C$_{12}$H$_7$CuF$_5$N [P-1, #2] by r2SCAN+rVV10 → mean Bader charge on nitrogen atoms -1.34 e, mean Bader charge on hydrogen atoms 0.07 e, mean Bader charge on copper atoms 0.51 e, mean Bader charge on carbon atoms 0.31 e, mean Bader charge on fluorine atoms -0.68 e